Compound  Symmetry  Case  Method  Remark  Result
Ta(NMe2)5 adsorbed on bare cubic TaN(100), distorted  -  coverage 0.65 per nm², intact  r2SCAN+rVV10  partly dissociated, with a bond stretched by over 18%; the thin slab distorts; the surface is metastable, as it has a lower form  shortest bond from adsorbate N to surface Ta 2.23 Å; shortest bond from adsorbate H to surface Ta 2.23 Å; shortest bond from adsorbate Ta to surface N 2.09 Å; maximum change in Ta–N bond length upon adsorption 0.468 Å; maximum change in C–N bond length upon adsorption 0.029 Å; maximum change in C–H bond length upon adsorption -0.019 Å
HfSiO4  I41/amd  interstitial H, charge 0, spin 1/2, about C2 symmetry, nucleus: Hf with 8 O at 2.11 to 2.26 Å, 3.23 Å from the atom with the most spin, mean of 2 alike  DD-PBE0 on HSE06 geometries  this charge is never the stable one  site spin magnetisation (Voronoi-cell integration) 0.002 electrons
Al8Mo3  C2/m  0.2 at.% excess Al, cell with β = 101°  RPBE + transition-state theory with r2SCAN vibrations  the same calculation in r2SCAN missed its lab check on diffusion in compounds; a lower path may exist  activation energy for net-transport (not tracer) diffusion of Al along the a axis at 300 °C 3.45 eV; base-10 logarithm of the net-transport diffusion coefficient of aluminum along [100], as distinct from its tracer value, in cm²/s at 100 °C -46.2; base-10 logarithm of the net-transport diffusion coefficient of aluminum along [100], as distinct from its tracer value, in cm²/s at 300 °C -29.9; base-10 logarithm of the net-transport diffusion coefficient of aluminum along [100], as distinct from its tracer value, in cm²/s at 400 °C -25.4
gas-phase fragmentation reaction [SiCl3(NH2)]⁺ → [NH2]⁺ + SiCl3  -  -  ωB97M-V//ωB97X-D3(BJ)  not checked against measurements  D(0 K) 5.81 eV
clean Ru(0001)  -  reaction C2H5O* + H2O → EtOH + OH* at a full inhibitor layer of ethanol (bound by EtOH → C2H5O* + ½ H2; 5.7 per nm²), 1.57 nm² surface unit cell, gas-phase pressure of 10 Pa  transition-state theory on r2SCAN+rVV10  this method missed its lab check on layers' densities and losses; a barrierless path may exist  log10(k_rev/s⁻¹) at 250 °C 13.0; log10 of the reactive uptake coefficient at 250 °C -3.0
β-gallium(III) oxide  C2/m  carbon-on-oxygen substitution, O site, CN = 3 (Ga), d_avg = 1.87 Å, M = 0 μB (q = +2), 1 μB (q = +1), metastable at q = +2  r2SCAN meta-GGA  one charge is never the lowest (negative U); a lower electronic state was found; such energies were too low in their lab check  vertical emission energy for radiative capture of an electron by the defect in charge state +2 1.02 eV
amorphous In-Ga-Zn oxide (In:Ga:Zn = 1:3:2)  -  In atom (bonded to 6 O; to 5 O without the defect; 2.71 Å from the defect) at interstitial H (charge +1; as a hydroxyl; nearest metals Zn at 2.4 Å, Zn at 2.5 Å, In at 2.6 Å, Ga at 2.6 Å and In at 2.7 Å)  r2SCAN meta-GGA  not checked against measurements; a learned potential made the glass; without the cell's charged background, about 0.2 eV higher per unit of positive charge; with the core hole its sign may differ  In 1s binding energy shift in the initial-state approximation, relative to the In mean in the pristine film -0.33 eV; In 1s binding energy shift without final-state effects, relative to the same atom in the absence of the defect 0.08 eV
a-InGaZnO (In:Ga:Zn = 2:2:1)  -  In atom (neighbours O at 2.08, 2.18, 2.19 and 2.22 Å; H at 1.76 Å; nearest metal In at 3.30 Å; 1.76 Å from the defect) at interstitial H (charge -1; as H on metal; nearest metals In at 1.8 Å, In at 2.0 Å, Ga at 2.8 Å, In at 3.1 Å and Zn at 3.2 Å)  HSE06 ΔSCF on r2SCAN geometries  not checked against measurements; a learned potential made the glass; usually not the lowest form at this charge; without the cell's charged background, about 0.2 eV higher per unit of positive charge  In 3d BE shift vs. mean In BE of the defect-free film 0.01 eV
silicon  -  substitutional aluminum next to substitutional carbon, minimum-energy configuration at every charge state  HSE06 hybrid DFT  -  lowest principal value of the defect elastic dipole, q = -1, Fermi energy at the valence-band maximum (expansion positive) -13.0 eV; elastic dipole tensor, middle principal component, q = -1, E_F at VBM, positive if the defect expands the lattice -13.0 eV; highest principal component of the elastic dipole tensor, P_max (charge state -1, Fermi level at the valence band maximum, positive for expansion of the host) -11.8 eV
TiN(111) with a full monolayer of O at the next-layer N lattice sites and 1/3 ML H bonded to O  -  butanethiol adsorbed, surface cell area 0.93 nm²  r2SCAN+rVV10  -  shortest S–H distance between the molecule and the surface (S in the molecule, H in the surface) 2.12 Å; adsorbate net charge from Bader analysis 0.08 e
surface reaction MoCl5_ads → MoCl4_ads + Cl_ads on Mo(110) with 10.7 × 10¹⁴ cm⁻² of preadsorbed H  -  supercell area of 1.12 nm²  harmonic transition-state theory on RPBE//rev-vdW-DF2  the saddle has no imaginary mode on a rigid slab; the layer rearranges into a higher form than its reference, and a lower one may exist; may be too fast, as any rise to the separated fragments isn't counted  decadic logarithm of the reactive sticking coefficient at 300 °C in the absence of blocking by the layer 0.0
interstitial oxygen in low-density amorphous InGaZnO4 (4.75 g/cm³)  -  E_F at the CBM, referenced to ½O2  HSE06 (relaxed in HSE06)  a learned potential made the glass; not checked against measurements, and a related check on crystals missed  SD of E_form over sites (charge state 0) 0.20 eV; SD of E_form over sites (charge state -1) 0.32 eV; SD of E_form over sites (charge state -2) 0.32 eV